Computed values

Within optB88-vdW//rev-vdW-DF2, the reaction BI* → B* + I* on Cu(111) (remark: not checked against measurements) is found to have a ΔE$_r$ (each adsorbed species calculated separately) of 0.36 eV.
One HF molecule in amorphous SiO2 of low density (at one cell's bottleneck, in a ring of 11 Si and 11 O atoms, centred 2.4 Å from the nearest atom of the undisturbed glass, closest contact H to O 1.67 Å) was studied in transition-state theory on r2SCAN+rVV10 (remark: not checked against measurements; the glass is a bond-switching model; one of the path's saddles is unconfirmed, so the barrier may be too low; uncertain by an order of magnitude or more; a real film may be far more permeable), where its log₁₀ gas permeability in mol·m/(m²·s·Pa), that cell, dilute limit, 200 °C equals -13.5, its log₁₀ gas permeability in mol·m/(m²·s·Pa), that cell, dilute limit, 400 °C equals -13.8 and its log₁₀ gas permeability in mol·m/(m²·s·Pa), that cell, dilute limit, 900 °C equals -13.9.
A Ga atom (bonded to 5 O; 2.37 Å from the defect) at interstitial H (charge -1; as a hydroxyl; nearest metals Ga at 2.4 Å, Zn at 2.5 Å, Ga at 3.1 Å, Ga at 3.6 Å and Zn at 3.6 Å) in low-density a-InGaZnO$_4$ model with ρ = 5.24 g·cm⁻³ was studied in LAK on r2SCAN geometries (remark: such values missed their lab check; a learned potential made the glass; it may ionize in a larger cell; metals trap two of the electrons, and in HSE06 such forms are almost never as stable as charge +1; includes a lasting rearrangement of the glass; the sign means little, as η is near 1), where its C_Q(⁷¹Ga) equals 10.7 MHz.
Within r2SCAN+rVV10, wurtzite AlN alloyed with Zn and Ti at 8.33% and 8.33% of the cation sites, respectively ((0001) film at +1% biaxial strain, one quasi-random Al40Zn4Ti4N48 cell) (remark: not checked against measurements) is found to have an ε$_⊥$^S (static, E ⊥ c) of 8.94 and an ε$_{33}$^S (static) of 11.87.
An H atom (neighbours Ga at 1.54 Å (which has 3 O); nearest O at 2.24 and 2.62 Å) at an O vacancy holding one H (charge 0; as H on metal; the missing O was bonded to 2 Ga and 1 Zn; nearest metals Zn at 2.1 Å, In at 2.1 Å, In at 2.5 Å, Ga at 3.2 Å and Ga at 3.6 Å) in amorphous In-Ga-Zn-O (In:Ga:Zn = 2:3:1) was studied in LAK on r2SCAN geometries (remark: not checked against measurements; a learned potential made the glass; this form is never the stable one in HSE06), where its Fermi contact term of the ¹H hyperfine interaction equals 6.4 MHz, its smallest-magnitude principal value of the ¹H hyperfine tensor equals 4.9 MHz, its ¹H A-tensor principal value (middle by absolute value) equals 5.3 MHz and its strongest principal hyperfine coupling to the hydrogen-1 nucleus equals 9.0 MHz.
Within harmonic transition-state theory on RPBE//rev-vdW-DF2, the reaction CHC* → CH* + C* on Si-terminated TiSi(210) (axes b < c < a) (remark: the surface itself rearranges) is found to have a log10 k$_{fwd}$ (s⁻¹) at 200 °C of 1.2, a log10 k$_{fwd}$ (s⁻¹) at 300 °C of 3.4, a log10 k$_{fwd}$ (s⁻¹) at 400 °C of 4.9 and a base-10 logarithm of the per-site reverse rate constant in s⁻¹ at 300 °C and unit coverages of 8.6.
Within harmonic transition-state theory on optB88-vdW//rev-vdW-DF2, the reaction between adsorbed Al(CH$_3$CH(CH$_2$)CH$_3$)2 and adsorbed CuI that yields adsorbed Al(CH$_3$CH(CH$_2$)CH$_3$)2I and an adsorbed Cu atom on the Al-terminated (001) surface of θ-CuAl$_2$ (remark: the same calculation in rev-vdW-DF2 missed its lab check on barriers; the surface itself rearranges; the barrier may be too low, as DFT didn't follow the whole path) is found to have a base-10 logarithm of the per-site reverse rate constant in s⁻¹ at 300 °C and unit coverages of 4.2.
Within r2SCAN ΔSCF on r2SCAN+rVV10 geometries, an O atom (bonded to O and 3 Mg of the surface) of reacted atomic O (turned into HO2 (with OH from the slab, on Mg)) on MgO(111) after surface hydroxylation, with 13.1 OH/nm² in bridging positions (coverage 1.09 per nm²) (remark: not checked against measurements; other products may be lower; less sure, as electrons probably drifted into a level that the hole pulls down) is found to have a ΔBE(O 1s) vs. gas-phase H$_2$O (reference O bonded to 2 H) of -5.00 eV and an O 1s final-state shift (screening part only) vs. O bonded to 2 H in H$_2$O(g) of -2.82 eV.